Calculated properties

a single Fe adatom at a B step (with a triangular microfacet) of Ag(111); transition-state theory on PBEsol with r²SCAN+rVV10's prefactor (remark: the same calculation in r2SCAN+rVV10 missed its lab check on barriers); periphery-diffusion hopping rate per path along the foot of the step at 25 °C: 360000 s⁻¹; periphery-diffusion hopping rate per path along the foot of the step at 100 °C: 8.7e+06 s⁻¹; periphery-diffusion hopping rate per path along the foot of the step at 250 °C: 3.2e+08 s⁻¹; periphery-diffusion hopping rate per path along the foot of the step at 400 °C: 2.4e+09 s⁻¹
single bismuth adatom at the B-type step edge, with its triangular microfacet, on platinum (111); transition-state theory on PBEsol (remark: the same calculation in r2SCAN+rVV10 missed its lab check on barriers); periphery-diffusion hopping rate per path along the foot of the step at 25 °C: 94 s⁻¹; periphery-diffusion hopping rate per path along the foot of the step at 100 °C: 9900 s⁻¹; periphery-diffusion hopping rate per path along the foot of the step at 250 °C: 2e+06 s⁻¹; periphery-diffusion hopping rate per path along the foot of the step at 400 °C: 3.8e+07 s⁻¹